Computed values

C14H8O3 in P21212, No. 18 | r2SCAN + SOC | spin-orbit-induced spin splitting in the valence band 0.00 meV | CB spin splitting 0.00 meV